First-principles data

According to r2SCAN-D4//ωB97X-D3(BJ), electron-attachment-induced dissociation of gaseous GaF into F⁻ and a neutral gallium atom (remark: not checked against measurements) has a thermochemical threshold energy at 0 K of 2.70 eV.